DFT results

Within vdW-DF-cx, LaYAl2O6 (space group P4/mmm) (+1.5% shear strain between [110] and [001]) is found to have a hole effective mass mh* harmonically averaged over directions of 0.845 m₀.
Al5P4As (space group I-4) (-3% (001) biaxial strain) was studied in PBE, where its hole effective mass mh* harmonically averaged over directions equals 0.334 m₀.
Within PBE, TiSnSi2O8 (space group Pmmm) is found to have a hole effective mass mh* harmonically averaged over directions of 1.839 m₀.
Within GLLB-SC, Sb2Se3 (space group Pnma) (+1.5% uniaxial strain along [010], other dimensions held) is found to have a hole effective mass mh* harmonically averaged over directions of 0.488 m₀.
Sn3Ge3N8 (space group C2) (+0.5% uniaxial strain along [100]) was studied in PBE (remark: doubtful), where its hole effective mass mh* harmonically averaged over directions equals 1.549 m₀.
Ag2TaNbO6 (space group R3) was studied in PBE (remark: doubtful), where its hole effective mass mh* harmonically averaged over directions equals 2.089 m₀.
Within PBE, ZnSiS3 (space group R3c) is found to have a hole effective mass mh* harmonically averaged over directions of 0.659 m₀.
Within AM05, PbSnO3 (space group Pm-3m) (on the lattice of PbTiO3) is found to have a hole effective mass mh* harmonically averaged over directions of 0.602 m₀.